Relaxed structures from a DFT study of HfH(NH2)Cl2 adsorbed on Hf/N-terminated HfN(100)

They can include metastable forms and reference structures, such as a clean host or a free molecule. Learned potentials proposed many of the starting structures, and made any amorphous part.

A slab (Cl2H3Hf41N41), relaxed in rev-vdW-DF2 with the first 40 atoms held:
87
Lattice="10.1277 0 0 0 10.1277 0 0 0 25" pbc="T T F"
N 0.01 0 6
Hf 5.074 0 6
N 3.048 1.013 6
Hf 8.112 1.013 6
Hf 1.023 2.026 6
N 6.087 2.026 6
Hf 4.061 3.038 6
N 9.125 3.038 6
N 2.035 4.051 6
Hf 7.099 4.051 6
Hf 0.01 5.064 6
N 5.074 5.064 6
Hf 3.048 6.077 6
N 8.112 6.077 6
N 1.023 7.089 6
Hf 6.087 7.089 6
N 4.061 8.102 6
Hf 9.125 8.102 6
Hf 2.035 9.115 6
N 7.099 9.115 6
Hf 0.01 0 8.265
N 5.074 0 8.265
Hf 3.048 1.013 8.265
N 8.112 1.013 8.265
N 1.023 2.026 8.265
Hf 6.087 2.026 8.265
N 4.061 3.038 8.265
Hf 9.125 3.038 8.265
Hf 2.035 4.051 8.265
N 7.099 4.051 8.265
N 0.01 5.064 8.265
Hf 5.074 5.064 8.265
N 3.048 6.077 8.265
Hf 8.112 6.077 8.265
Hf 1.023 7.089 8.265
N 6.087 7.089 8.265
Hf 4.061 8.102 8.265
N 9.125 8.102 8.265
N 2.035 9.115 8.265
Hf 7.099 9.115 8.265
Hf 5.062 0.032 10.524
Hf 8.097 1.026 10.516
Hf 1.056 2.035 10.528
Hf 7.072 4.045 10.524
Hf 0.022 5.056 10.519
Hf 3.052 6.046 10.523
Hf 6.077 7.074 10.522
Hf 9.127 8.101 10.518
Hf 2.048 9.131 10.518
N 0.008 0.009 10.558
N 3.049 1.009 10.551
N 6.09 2.029 10.561
N 9.127 3.038 10.566
N 2.037 4.049 10.556
N 5.072 5.063 10.555
N 8.112 6.072 10.56
N 1.031 7.09 10.557
N 4.061 8.104 10.56
N 7.092 9.116 10.562
Hf 4.067 3.036 10.654
Hf 9.123 3.039 12.7
Hf 8.123 6.084 12.7
Hf 1.016 7.103 12.697
Hf 4.062 8.098 12.694
Hf 7.106 9.109 12.7
Hf 0.002 10.119 12.693
Hf 3.029 0.971 12.843
N 8.143 1.002 12.8
N 0.993 2.012 12.807
Hf 6.125 2.011 12.834
Hf 1.996 4.078 12.824
N 7.134 4.064 12.797
N 0 5.071 12.839
Hf 5.101 5.115 12.813
N 3.038 6.111 12.79
N 6.103 7.123 12.807
N 9.123 8.105 12.845
N 2.026 9.095 12.822
N 5.084 10.1 12.802
N 4.054 3.042 12.852
H 2.294 3.882 14.846
Hf 4.078 3.056 14.932
N 3.038 1.155 15.144
H 2.076 1.177 15.497
Cl 6.243 1.866 15.474
Cl 5.085 5.286 15.467
H 3.527 0.394 15.624

A slab (Cl2H3Hf41N41), relaxed in rev-vdW-DF2 with the first 40 atoms held:
87
Lattice="10.1277 0 0 0 10.1277 0 0 0 25" pbc="T T F"
N 0.01 0 6
Hf 5.074 0 6
N 3.048 1.013 6
Hf 8.112 1.013 6
Hf 1.023 2.026 6
N 6.087 2.026 6
Hf 4.061 3.038 6
N 9.125 3.038 6
N 2.035 4.051 6
Hf 7.099 4.051 6
Hf 0.01 5.064 6
N 5.074 5.064 6
Hf 3.048 6.077 6
N 8.112 6.077 6
N 1.023 7.089 6
Hf 6.087 7.089 6
N 4.061 8.102 6
Hf 9.125 8.102 6
Hf 2.035 9.115 6
N 7.099 9.115 6
Hf 0.01 0 8.265
N 5.074 0 8.265
Hf 3.048 1.013 8.265
N 8.112 1.013 8.265
N 1.023 2.026 8.265
Hf 6.087 2.026 8.265
N 4.061 3.038 8.265
Hf 9.125 3.038 8.265
Hf 2.035 4.051 8.265
N 7.099 4.051 8.265
N 0.01 5.064 8.265
Hf 5.074 5.064 8.265
N 3.048 6.077 8.265
Hf 8.112 6.077 8.265
Hf 1.023 7.089 8.265
N 6.087 7.089 8.265
Hf 4.061 8.102 8.265
N 9.125 8.102 8.265
N 2.035 9.115 8.265
Hf 7.099 9.115 8.265
Hf 8.124 0.98 10.524
Hf 1.011 2.01 10.518
Hf 4.059 3.039 10.519
Hf 7.109 4.066 10.522
Hf 0.007 5.095 10.523
Hf 3.037 6.084 10.519
Hf 6.114 7.096 10.524
Hf 2.003 9.106 10.528
Hf 5.089 10.115 10.516
N 0.01 0.004 10.551
N 3.051 1.004 10.558
N 6.095 2.024 10.562
N 9.125 3.037 10.561
N 2.028 4.051 10.557
N 5.075 5.069 10.56
N 8.115 6.078 10.556
N 1.022 7.091 10.555
N 4.06 8.102 10.566
N 7.097 9.112 10.562
Hf 9.12 8.105 10.655
Hf 3.057 1.021 12.693
Hf 6.081 2.031 12.699
Hf 9.125 3.043 12.695
Hf 2.042 4.037 12.697
Hf 5.063 5.055 12.7
Hf 4.064 8.102 12.701
Hf 0.031 0.042 12.844
N 5.043 0.011 12.799
N 8.103 1.04 12.802
N 1.032 2.046 12.822
N 4.063 3.036 12.846
N 7.084 4.017 12.807
N 0.021 5.029 12.79
Hf 8.085 6.025 12.814
N 3.059 6.069 12.839
Hf 1.063 7.062 12.824
N 6.052 7.075 12.797
N 2.067 9.128 12.807
Hf 7.061 9.129 12.834
N 9.131 8.098 12.852
H 0.766 7.259 14.847
Hf 9.11 8.084 14.932
N 0.02 9.986 15.144
Cl 8.108 5.852 15.468
Cl 6.94 9.269 15.472
H 0.981 9.963 15.501
H 9.658 0.621 15.623
